DFT results

compound, space group, functional, remark, result
Nb3In, Cmcm, r2SCAN meta-GGA, "metallic, and in good metals electrons carry most of the heat", electronic heat conductivity λe at 300 K by the Wiedemann–Franz–Lorenz law 13 W m-1 K-1; bulk-to-shear modulus ratio 2.64; longitudinal wave velocity 5.20 km/s; transverse acoustic velocity 2.61 km/s; average sound speed v_avg 2.92 km/s; Debye temperature 328 K; minimum lattice contribution to the thermal conductivity 0.82 W m-1 K-1
Ag3NiMg4, No. 123, r2SCAN meta-GGA, -, density of states at the Fermi energy 0.35 per eV per atom
Al3CoY3Si2, No. 189, r2SCAN meta-GGA, -, "plasma frequency ωp 2.77 eV; RMS Fermi velocity 4.59 ×10⁵ m/s; ρ·λ 30.5 ×10⁻¹⁶ Ω m²; lowest free-carrier plasma energy 2.56 eV; ωp,max 3.16 eV; product of resistivity and electron mean free path along the most favourable axis 22.3 ×10⁻¹⁶ Ω m²"
FeCs2Se2, No. 72, r2SCAN+rVV10, -, net magnetic moment μ 0.80 μB/atom